Formula; Space group; Case; expt.; Theory; Remark; Magnetization M [μ_B/atom]
tetragonal CoNiW8; P4/m; 1:1 superlattice; -; optPBE-vdW; -; 0.16
CrSCl; -; sheet, two layers, parallel, Cl over Cl; -; LAK; -; 1.00
tetragonal MnNi6Pt; P4/mmm; 1:1 superlattice; -; DFT-PBEsol; -; 0.81
tetragonal Ni3Pt; I4/mmm; -; Ni0.75Pt0.25 (alloy): saturation moment per atom 0.44 μB; DFT-r2SCAN; -; 0.70
MnAsTe2; R-3m; 1 + 1 superlattice; -; DFT-PBEsol; -; 1.08
monoclinic CuNi3; C2/m; -; -; DFT (LDA); -; 0.36
orthorhombic CrFePt2; Pmm2; -; -; DFT-r2SCAN; not the ground state; 1.86
FePt4Pd3; I4/mmm; -; -; DFT-r2SCAN; -; 0.76